Cd4SSe2Te (P2/m); HSE06; atomic volume 24 Å³ per atom
zinc-blende SiGe, (110) in-plane biaxial strain of +1.2%; PET-MAD-S 1.6 (machine-learned potential); atomic volume 22 Å³ per atom